First-principles data

| crystal | case | theory | remark | effective coordination number averaged over Hf sites | mean Hf–ligand bond length [angstrom] | mean Bader charge qB of hafnium [e] | mean change in the vectors of bonds distant from the dopant sites [angstrom] |
|---|---|---|---|---|---|---|---|
| isolated slab of 6 cation layers cleaved from bulk Fm-3m fluorite CeO2 parallel to (111) | 1×2 cell, bare, 1 Hf_Ce per 102 Å² cell, dopants in the outermost cation layer | r²SCAN+rVV10 | not checked against measurements | 6.0 | 2.161 | 2.63 | 0.00 |